| Formula | System | Functional | Remark | Gibbs energy barrier at 25 °C (largest rise from the reactants or any minimum reached first) [kJ/mol] |
|---|---|---|---|---|
| the aqueous cleavage of the Si-O bond of SiF3-OB(OH)2 (a cluster model of borosilicate glass) by HF2⁻ | 3 further explicit waters, etchant at 1 mol/L, an alternative to the lowest path found, associative path | LC-ωPBE-D3(BJ)/SMD//B3LYP-D4 | this method missed its lab check; rough, as a constrained structure stands in for a saddle | 23.0 |
| aqueous cleavage of the Si-Si bond of Si(SiH3)(PH2)(OH)-SiH3 (a cluster model of silicon with phosphorus) by HF | plus 3 explicit H2O, etchant conc. 1 M, proceeding associatively on a path other than the lowest found | DLPNO-CCSD(T)/CBS//B3LYP-D4 plus ωB97M-V/SMD solvation | this method missed its lab check | 109.4 |